Simulation summary

Formula, System, Functional, Remark, Lowest of three vibrational eigenfrequencies with only the F atom free to move [cm⁻¹], "ν_mid(F) (middle of 3 modes, fixed host) [cm⁻¹]", Vibrational wavenumber of F in the frozen host (highest of its three modes) [cm⁻¹]
"C54-TiSi2(131), Si/Ti termination, with F in a subsurface interstitial site", "axes a < b < c, the most weakly bound atom of an adsorbed layer of 9.5 F atoms/nm² (7 per cell), with the others left on the surface, most stable site 2.15 to 4.3 Å deep", rev-vdW-DF2, "metastable, as a structure with a displaced host atom lies lower", 200, 313, 476